First-principles data

The (Cl_O + H_i) complex in Cu2O (dicopper oxide) in Pn-3m (charge -2, atom: Cl with 5 Cu at 2.24 to 2.67 Å and 1 O at 2.82 Å, part of the defect) was studied in r2SCAN ΔSCF (remark: such values missed their lab check, which had only other elements), where its Cl 2p XPS chemical shift vs. Cl on the O site (q = +1) equals -4.51 eV, its initial-state Cl 2p binding-energy shift with respect to the Cl_O defect with charge +1 equals -4.49 eV and its final-state screening term in ΔE_B(Cl 2p) relative to Cl_O(q = +1) equals -0.02 eV.

Within r2SCAN ΔSCF, C on Si's site next to Cl on C's site in 4H-SiC in P63mc (4H polytype, charge +3, on the Si site with 4 C at 1.88 to 1.89 Å and the C site with 4 Si at 1.88 to 1.90 Å, atom: Cl with 3 Si at 2.22 to 2.23 Å and 1 C at 2.49 Å, part of the defect) (remark: such values missed their lab check, which had only other elements) is found to have a Cl 2p XPS chemical shift vs. Cl on the C site (q = +3) of -0.46 eV, an initial-state Cl 2p binding-energy shift with respect to the Cl_C defect with charge +3 of -0.57 eV and a final-state screening term in ΔE_B(Cl 2p) relative to Cl_C(q = +3) of 0.11 eV.